SiH$_3$OCH(CH$_2$N(CH$_3$)$_2$)(CH$_3$)/Ni(111) by rev-vdW-DF2 (remark: this method missed its lab check) → E$_{ads}$ (negative if bound) -0.79 eV, formation energy, gas references CH$_4$, NH$_3$, H$_2$O, SiH$_4$ and H$_2$ 3.04 eV
GaN (P6$_3$mc), As substituting for N at a c-type threading screw dislocation (TSD), pure screw, b = [0001] along its own line, minimum-energy core found, single defect in a cell 10.4 Å long along the line by r²SCAN (remark: this method missed its lab check in Si) → dislocation binding energy with the Fermi level at the middle of the band gap, positive if attractive, defect charge 0 in the bulk and +2 at the dislocation core 3.28 eV, segregation energy to the dislocation for charge state +1, sign chosen so that positive means attraction 4.50 eV, segregation energy to the dislocation for charge state 0, sign chosen so that positive means attraction 3.15 eV
SiOCH model surface of methylated a-SiO$_2$ (2.8 Si-CH$_3$/nm², 1.4 OH/nm²), reaction [C2H3O2]* + Ru(EtCp)2 → EtCp* + [C2H3O2]Ru(EtCp) (Ru(EtCp)2 = bis(ethylcyclopentadienyl)ruthenium) at a full inhibitor layer of acetic acid (bound by AcOH + OH* → C2H3O2* + H2O; 0.7 per nm²), lateral cell area 1.45 nm², under 10 Pa of gas by transition-state theory on r2SCAN+rVV10 (remark: not checked against measurements; a higher saddle may lie on the way; from a constrained structure, not a true saddle; one patch of a glass that a learned potential made; the slab may have a lower form; with estimated vibrations) → log10(A / s⁻¹) for the reaction from the adsorbed state at 250 °C 13.2, decadic logarithm of the rate coefficient in s⁻¹ for reaction out of the adsorbed state at 250 °C -15.7
anatase TiO$_2$:Nd,F (1 Nd replacing Ti, 1 F replacing O, 8-formula-unit cell), space group Cm, lowest-energy configuration sampled, fully relaxed at zero pressure by r2SCAN+rVV10 (remark: not checked against measurements; its symmetry isn't settled; 4f levels left out) → oxygen character of the valence-band-edge states 0.95, proportion of the conduction band edge derived from titanium states 0.98
gas-phase ligand exchange Ti(N(CH3)2)4 + Si2H6 → TiH(N(CH3)2)3 + CH3N(CH3)SiH2SiH3 by ωB97X-D3(BJ) → Ti-H distance (new bond, first product) 1.73 angstrom, BO_Mayer(Ti–H) of the new bond in product 1 0.92, Hirshfeld charge q(Ti) in the first product 0.43 e, new Si–N bond length in the second product 1.72 angstrom, MBO(Si–N) for the new bond in the second product 1.12, q(Si) (Hirshfeld, reaction site, second product) 0.26 e
reaction Rh(O)H⁺(g) → RhH(g) + O⁺(g) by ωB97M-V//ωB97X-D3(BJ) (remark: not checked against measurements) → 0 K dissociation energy 8.18 eV
single Cu adatom at a close-packed step on Cu(100) with 50% Co in the edge row, at every other site by transition-state theory on r2SCAN+rVV10 with PBEsol's prefactor (remark: this method missed its lab check on barriers; the added element's arrangement is assumed) → hopping rate per path along the step edge, at its foot, at 25 °C 3.2e+06 s⁻¹, hopping rate per path along the step edge, at its foot, at 100 °C 5.3e+07 s⁻¹, hopping rate per path along the step edge, at its foot, at 250 °C 1.3e+09 s⁻¹, hopping rate per path along the step edge, at its foot, at 400 °C 7.7e+09 s⁻¹
clean (110) facet of W, full inhibitor layer of 1,3-diisopropylimidazol-2-ylidene (bound by IiPr → C9H15N2* + ½ H2), 1.48 nm² slab cell, inhibitor loading 1.3 molecules/nm² by optB88-vdW//r2SCAN+rVV10 (remark: r2SCAN+rVV10 missed its lab check on layers' densities and losses) → average reaction energy per molecule -3.18 eV, adsorption reaction energy of the weakest-bound molecule in the layer (negative = exothermic) -3.12 eV
the aqueous equilibrium [ReO3Cl(H2O)2] ⇌ [ReO3Cl(OH)(H2O)]⁻ + H⁺ by PBE0-D3(BJ)/SMD//B3LYP-D4 with no outer waters and a literature proton hydration energy (remark: the same calculation in ωB97M-V/SMD missed its lab check; the method's mean absolute error on like measurements is 4.1 log units) → negative base-10 logarithm of the acid dissociation constant at 25 °C 0.5
otherwise H-covered Si(110), band of the Si-H stretch of SiH bonded to Ge and two Si (one mode per cell) at the reacting site after the step SiH2Cl2(g) → SiHCl2* + H* (at two bonded surface atoms (bare Ge and bare Ge)), 1.3 nm² cell by rev-vdW-DF2 (remark: the product may have lower forms) → average bond length for the stretching mode 1.505 angstrom
amorphous In-Ga oxide (In:Ga = 1:5), O atom (bonded to 2 In and 2 Ga at 1.95 to 2.28 Å), defect-free, quenched sample 1 by LAK on r2SCAN geometries (remark: such values missed their lab check; a learned potential made the glass; the sign means little, as η is near 1) → ¹⁷O NMR quadrupolar coupling parameter C_Q 1.76 MHz
surface reaction SiH$_2$N(CH$_3$)$_2$_ads → SiHN(CH$_3$)$_2$_ads + H_ads on single-crystal Mo(110) by RPBE//rev-vdW-DF2 (remark: not checked against measurements) → surface reaction energy ΔE, each adsorbate in its own cell -0.73 eV
gaseous TaCl5, name: tantalum pentachloride by ωB97M-V//ωB97X-D3(BJ) (remark: not checked against measurements) → vertical ionisation energy (VIE) 11.37 eV, adiabatic ionisation potential (AIP) 10.29 eV, electron affinity at the fixed neutral geometry 2.46 eV, EA_ad 2.74 eV, vertical electron detachment energy of the anion 3.02 eV
adsorbed layer of carbon atoms on ScSi(010) (Sc/Si-terminated, unit cell with c < a < b), cell cross-section 1.16 nm^2 by RPBE//rev-vdW-DF2 (remark: not checked against measurements; lies above a mixture of thinner and denser layers in rev-vdW-DF2) → average formation energy per adsorbate with respect to CH$_4$ and H$_2$ gases, 3.4 adsorbates/nm² 2.50 eV, average formation energy per adsorbate with respect to CH$_4$ and H$_2$ gases, 5.2 adsorbates/nm² 2.51 eV
amorphous InGaZnO$_4$ quenched at 3 K/ps, O atom (of those within 4 Å) whose 1s level changes most at an O vacancy (charge 0) by r2SCAN with half a core hole (remark: such values missed their lab check; a learned potential made the glass; some sites include a lasting rearrangement of the glass) → mean of 16 site-resolved O K-edge NEXAFS onsets (threshold of 0.25 Mb, spectra broadened by 1 eV and calibrated to the experimental peak of ZnO) 531.79 eV, photon energy at which the O K-edge absorption cross-section rises to 0.25 Mb (lowest of 16 sites, 1 eV broadening, calibrated on the experimental ZnO peak) 530.79 eV, O K-edge XAS leading-edge position at a cross section of 0.25 Mb, maximum over 16 absorbing sites, with 1 eV broadening and energies calibrated to the measured ZnO peak 532.91 eV, 1σ scatter of the O K-edge XAS onset over 16 sites 0.66 eV, mean E$_{onset}$ at the O K edge (3 sites bonded to 2 Ga + 2 Zn, threshold 0.25 Mb, broadening 1 eV, calibrated to expt. ZnO peak) 532.41 eV, ⟨E$_{onset}$⟩ of the O K edge (mean of 5 sites coordinated to 1 In + 1 Ga + 1 Zn, σ$_{abs}$ = 0.25 Mb, broadening 1 eV, aligned to exp. ZnO peak) 531.34 eV
the reaction C2H2* → 2 CH* on Al-terminated Al3Ta(110) by r2SCAN+rVV10//rev-vdW-DF2 (remark: not checked against measurements) → surface reaction energy ΔE, each adsorbate in its own cell 0.20 eV
MeCHO adsorbed on hydroxylated monoclinic ZrO2(-111), with 4.5 bridging OH per nm², not dissociated, surface concentration 0.75E14 cm-2 by RPBE-D3//r2SCAN+rVV10 (remark: not checked against measurements; a bond of the surface opens) → adsorption energy E$_{ads}$ (negative = exothermic) -0.95 eV
polar orthorhombic (Pca21) Hf0.5Zr0.5O2 with Lu on 6.25% of the cation sites and compensating vacancies on 1.56% of the O sites, (001) film at +2% biaxial strain, one quasi-random Hf15Zr15Lu2O63 cell, single domain, axis 1 the long one and 3 along the polarization as counted from fluorite by LDA (remark: not checked against measurements) → elastic constant C$_{11}$ 317 GPa, elastic constant C$_{22}$ 370 GPa, elastic constant C$_{33}$ 347 GPa, elastic constant C$_{23}$ 117 GPa, elastic constant C$_{13}$ 102 GPa, elastic constant C$_{12}$ 110 GPa
amorphous In-Zn oxide (In:Zn = 1:3), O atom (bonded to 2 In and 2 Zn; 2.88 Å from the defect) at an O vacancy holding one H (charge +1; as H on metal; the missing O was bonded to 2 In and 1 Zn; nearest metals Zn at 1.8 Å, In at 2.1 Å, Zn at 2.7 Å, In at 2.7 Å and Zn at 2.9 Å) by HSE06 on r2SCAN geometries (remark: such values missed their lab check; a learned potential made the glass; includes a lasting rearrangement of the glass) → ¹⁷O NMR quadrupolar coupling parameter C_Q -2.65 MHz
ion-pair production in the gas phase (e + YCl$_2$(NCO) → YCl(NCO)⁺ + Cl⁻ + e) by CCSD(T)//ωB97X-D3(BJ) (remark: not checked against measurements) → thermodynamic threshold energy at 0 K 8.30 eV
perovskite SrTiO3, (110) film clamped to the lattice of BaSnO3, space group Cc by r2SCAN+rVV10 (remark: not checked against measurements) → effective CN of Ti atoms 4.6, max. Ti displacement from ideal site 0.26 angstrom, max. O displacement from ideal site 0.18 angstrom
hydroxylated m-HfO$_2$(-111) (2.3 terminal OH and 2.3 μ-OH per nm²), band of the antisymmetric C-F stretch of CF bonded to C and two F (mixed with the skeletal bend at C bonded to C and three F; the higher in wavenumber of 2 such; one mode per cell) at the reacting site after the step OH* + CF3COOH → O2CCF3* + H2O, supercell cross-section 1.3 nm² by r2SCAN+rVV10 (remark: such values missed their lab check in r2SCAN+rVV10; the product may have lower forms) → harmonic vibrational frequency 1218 cm^-1, harmonic frequency of the deuterated isotopologue (D replacing H) 1218 cm^-1
biaxially strained (+3.0%) clean Si(001)-(2×1), reaction Ge (adatom) + Si (top layer) → Ge (top layer) + Si (adatom) (an adatom's exchange into the top layer), periodic surface cell, 2.51 nm² by r2SCAN+rVV10 (remark: not checked against measurements; a bare dimer is flat rather than buckled in some state; on this stretched face a flat dimer may be lower) → activation barrier from the start of the path 1.37 eV, backward reaction barrier 0.67 eV, overall energy barrier (largest rise from any state to a later one) 1.37 eV
pre-reactive complex for the silylation reaction MoCl$_4$ + SiH$_4$ → Mo(SiH$_3$)Cl$_3$ + HCl in the gas phase, triplet electronic state by ωB97X-D3(BJ) → length of the Mo–Cl bond that is cleaved in the reaction 2.23 angstrom, MBO of the Mo–Cl bond that breaks in the reaction 1.10, length of the H–Si bond that is cleaved in the reaction 1.51 angstrom, MBO of the H–Si bond that breaks in the reaction 0.69, distance between the Mo and Si atoms that become bonded in the reaction 3.17 angstrom, bond order (Mayer) of the Mo–Si bond formed on going from reactants to products 0.19